{"formula": "Ag2Nb13S24", "sg": "P3m1", "xc": "r2SCAN", "density [g/cm³]": 4.56, "energy above competing phases [meV/atom]": 0, "cohesive energy [eV/atom]": 5.31, "states at Fermi level [per eV per atom]": 0.26}
{"formula": "TaHf₂O₂N", "sg": "Amm2", "xc": "r2SCAN", "density [g/cm³]": 13.33, "energy above competing phases [meV/atom]": 239, "cohesive energy [eV/atom]": 7.49, "states at Fermi level [per eV per atom]": 0.05}
{"formula": "NaCs₂", "sg": "P3̄m1", "xc": "r²SCAN+rVV10", "density [g/cm³]": 1.77, "energy above competing phases [meV/atom]": 61, "cohesive energy [eV/atom]": 0.83, "states at Fermi level [per eV per atom]": 0.64}
{"formula": "PtCu₆O₈", "sg": "P2/m", "xc": "r2SCAN", "density [g/cm³]": 6.38, "energy above competing phases [meV/atom]": 62, "cohesive energy [eV/atom]": 4.13, "states at Fermi level [per eV per atom]": 0.17}
{"formula": "Hf3ZrC3N", "sg": "Pm-3m", "xc": "r2SCAN", "density [g/cm³]": 11.32, "energy above competing phases [meV/atom]": 14, "cohesive energy [eV/atom]": 7.87, "states at Fermi level [per eV per atom]": 0.17}
{"formula": "CsPt5SnTe2", "sg": "Pmma", "xc": "r2SCAN", "density [g/cm³]": 11.57, "cohesive energy [eV/atom]": 4.58, "states at Fermi level [per eV per atom]": 0.31}
{"formula": "TiW7Se8S8", "sg": "P3m1", "xc": "r²SCAN+D4", "density [g/cm³]": 7.86, "energy above competing phases [meV/atom]": 61, "states at Fermi level [per eV per atom]": 0.18}
{"formula": "Cd₅MgCs₄Te₈", "sg": "I222", "xc": "r²SCAN+rVV10", "density [g/cm³]": 5.22, "energy above competing phases [meV/atom]": 0, "cohesive energy [eV/atom]": 2.69}
{"formula": "Zn₉Ir₂₆Nb₉", "sg": "C2/m", "xc": "r2SCAN", "density [g/cm³]": 16.50, "energy above competing phases [meV/atom]": 46, "cohesive energy [eV/atom]": 6.36, "states at Fermi level [per eV per atom]": 0.25}
{"formula": "Al₇Y₂NaC₇", "sg": "P6₃/mmc", "xc": "r2SCAN", "density [g/cm³]": 3.61, "energy above competing phases [meV/atom]": 32, "cohesive energy [eV/atom]": 5.51}
{"formula": "CoZn₃Se₄", "sg": "I4̄2m", "xc": "r2SCAN", "density [g/cm³]": 5.28, "energy above competing phases [meV/atom]": 9, "cohesive energy [eV/atom]": 3.11}
{"formula": "Cr₂CoO₆", "sg": "P4₂/mnm", "xc": "r2SCAN", "density [g/cm³]": 5.26, "energy above competing phases [meV/atom]": 16, "cohesive energy [eV/atom]": 5.02, "states at Fermi level [per eV per atom]": 0.15}
{"formula": "Pt₇Mg₄Sm₂₃", "sg": "P6₃mc", "xc": "r2SCAN", "density [g/cm³]": 8.38, "energy above competing phases [meV/atom]": -3, "states at Fermi level [per eV per atom]": 0.86}
{"formula": "NaPb8Sn18Te27", "sg": "Fm-3m", "xc": "r2SCAN", "density [g/cm³]": 6.78, "energy above competing phases [meV/atom]": 5, "cohesive energy [eV/atom]": 3.02, "states at Fermi level [per eV per atom]": 0.17}
{"formula": "Mg₂Bi₃Br₄", "sg": "P3", "xc": "r²SCAN+rVV10", "density [g/cm³]": 5.80, "cohesive energy [eV/atom]": 3.01}
{"formula": "Ti₂Mn₆N₇", "sg": "P4/mmm", "xc": "r2SCAN", "density [g/cm³]": 5.97, "energy above competing phases [meV/atom]": 29, "cohesive energy [eV/atom]": 5.07, "states at Fermi level [per eV per atom]": 0.38}
{"formula": "Ga₂Nb", "sg": "Cmmm", "xc": "r2SCAN", "density [g/cm³]": 7.98, "energy above competing phases [meV/atom]": 45, "cohesive energy [eV/atom]": 4.36, "states at Fermi level [per eV per atom]": 0.34}
{"formula": "ScNa₃Cl₆", "sg": "P6₃/mcm", "xc": "r²SCAN+rVV10", "density [g/cm³]": 2.22, "energy above competing phases [meV/atom]": 36, "cohesive energy [eV/atom]": 3.81}
{"formula": "Mn4GaSe8", "sg": "F-43m", "xc": "r²SCAN+rVV10", "density [g/cm³]": 5.42, "energy above competing phases [meV/atom]": 22, "cohesive energy [eV/atom]": 3.69, "states at Fermi level [per eV per atom]": 0.23}
{"formula": "La4Ir11", "sg": "P-3m1", "xc": "r²SCAN+rVV10", "density [g/cm³]": 16.04, "energy above competing phases [meV/atom]": 20, "cohesive energy [eV/atom]": 7.29, "states at Fermi level [per eV per atom]": 0.84}
{"formula": "CdAs₂O₆", "sg": "P321", "xc": "r²SCAN+rVV10", "density [g/cm³]": 6.32, "energy above competing phases [meV/atom]": 126, "cohesive energy [eV/atom]": 4.07}
{"formula": "Fe₂Ca₂O₅", "sg": "Pnma", "xc": "r2SCAN", "density [g/cm³]": 4.07, "cohesive energy [eV/atom]": 5.50, "experiment": "density 3.98 g/cm³"}
{"formula": "SbAsO₃", "sg": "Cc", "xc": "r²SCAN+rVV10", "density [g/cm³]": 4.83, "energy above competing phases [meV/atom]": 21, "cohesive energy [eV/atom]": 4.25}
{"formula": "Zr₅Ge₃Te", "sg": "Aea2", "xc": "r2SCAN", "density [g/cm³]": 7.20, "energy above competing phases [meV/atom]": 35, "cohesive energy [eV/atom]": 5.61, "states at Fermi level [per eV per atom]": 0.33}